Calculated properties

We ran DFT-r2SCAN on tetragonal BaPbO3 in I4/mcm (remark: doubtful: it includes the strain energy of another functional's geometry) and found that its formation enthalpy is -2.0 eV atom⁻¹.